First-principles data

According to B3LYP-D4/C-PCM, the aqueous Si–Ge cleavage intermediate of SiH2(GeH3)-GeH3 (cluster model for SiGe) with HCl as the attacking reagent (3 further explicit waters, etchant at 1 mol/L, its parts already together, direct path with no adduct; at this point: with the bond broken and a new group on the center) has a d(Si–Ge) for the bond to the leaving group of 3.773 angstrom, an interatomic distance between Si and Cl in the new bond of 2.131 angstrom and an angle of the new bond relative to the bond to the leaving group of 161 °.
At the HSE06 level, the Zr_i defect in Si-I (charge +2, spin 1, about C3v symmetry, nucleus: Si with 4 Si at 2.35 Å, 6.12 Å from the atom with the most spin, mean of 6 alike) (remark: the isotropic part lacks core polarization) shows a smallest-magnitude principal value of the ²⁹Si hyperfine tensor of -3.37 MHz, a ²⁹Si hyperfine parameter A2 (principal values ordered by magnitude) of -3.51 MHz and a ²⁹Si HF tensor principal value Aii (largest in magnitude) of -4.57 MHz.
At the RPBE//r²SCAN+rVV10 level, the etch step (*Ge)(*GeH)(*Si)Si(OH) + H2O(g) → (*GeH)(*Si)Si(OH)2 + *GeH (H2O breaking the Si-Ge back bond) on Si0.5Ge0.5(100)-(2×1), with one H on each dimer atom (at the Si that starts bonded to O at 1.66, Si at 2.36, Ge at 2.40 and Ge at 2.47 Å, whose 2.40 Å bond breaks, 1.22 nm² cell) (remark: r2SCAN+rVV10 missed its lab check on barriers; one random arrangement of the alloy) shows a ΔE‡ relative to the adsorbed reactants of 1.61 eV, a barrier height relative to the separated reactants of 1.46 eV and a backward barrier of 1.10 eV.
At the LAK on r²SCAN geometries level, an O atom (bonded to 4 Zn; 3.45 Å from the defect) at an O vacancy holding one H (charge +1; as H on metal; the missing O was bonded to 4 Zn; nearest metals Zn at 1.7 Å, Zn at 2.0 Å, Zn at 2.4 Å, Zn at 2.6 Å and Zn at 3.4 Å) in amorphous In-Zn-O with In:Zn = 1:3 (remark: such values missed their lab check; a learned potential made the glass; includes a lasting rearrangement of the glass) shows a ¹⁷O quadrupolar coupling constant C_Q of -1.94 MHz.
According to DD-PBE0 on HSE06 geometries, the Mg_Si-O_N complex in beta-Si3N4 [P63/m] (charge 0, spin 1/2, on the N site with 3 Si at a mean 1.74 Å, about C1 symmetry, nucleus: Si with 4 N at 1.72 to 1.74 Å, 1.74 Å from the atom with the most spin, the higher in isotropic coupling's size of 2 such) (remark: the isotropic part lacks core polarization) has an isotropic hyperfine interaction with the ²⁹Si nucleus of 28.6 MHz and an A_dip(²⁹Si) (A∥ = A_iso + 2A_dip) of 0.25 MHz.
At the HSE06 level, the Al_Sn defect in rutile SnO2 [P42/mnm] (charge 0, spin 1/2, about C2v symmetry, nucleus: Sn with 6 O at 2.03 to 2.21 Å, 2.21 Å from the atom with the most spin, mean of 2 alike) shows a spin density integrated over the atom's Voronoi cell of -0.006 electrons, a PAW-sphere s spin population of the atom of -0.003 electrons, a p-projected spin magnetization within the atom's PAW sphere of -0.006 electrons, a d-orbital spin population in the atom's PAW sphere of -0.002 electrons and a f component of the site's PAW-sphere spin magnetisation of 0.001 electrons.
At the RPBE on rescaled rev-vdW-DF2 geometries level, a single W_Si defect 1.5 Å beneath the Si-terminated IrSi(011) surface (axes b < a < c) (remark: the same calculation in rev-vdW-DF2 missed its lab check on pure metals; a whole plane shifted sideways, so it may depend on the slab's size; reference state: a whole plane shifted sideways, so it may depend on the slab's size) shows an E_segr from a like site at 4.5 Å depth to this site (negative if exothermic) of -0.03 eV.
According to rev-vdW-DF2, the reaction C2H4* + O* → CH2CH* + OH* on Ru(0001) (remark: this method missed its lab check) has an activation barrier with respect to the separately adsorbed reactants of 1.44 eV.